First-principles data

At the DFT-r2SCAN level, LiCa2IO6 (space group P21/c) (ISPIN = 1) shows a formation energy of -2.0 eV/atom. According to DFT-r2SCAN, CaRhIn2 (space group Cmcm) has a formation energy of -0.6 eV/atom. According to DFT-r2SCAN, La3Os4Ge16 (space group I4/mmm) has a formation energy of -0.2 eV/atom. According to r²SCAN+D4, LiH (space group Fm-3m) has a formation energy of -0.5 eV/atom. Experiment gives LiH (Fm-3m) a formation enthalpy of -91.23 kJ/mol. According to DFT-r2SCAN, Sr2ThMn2As4 (space group R-3m) has a formation energy of -1.2 eV/atom. According to DFT-r2SCAN, NiCuAl3 (space group P3m1) has a formation energy of -0.5 eV/atom. According to r²SCAN+rVV10, AuCu3-type LaBi3 has a formation energy of -0.6 eV/atom. At the DFT-r2SCAN level, Mg3AlN3 (space group R3m) shows a formation energy of -1.1 eV/atom.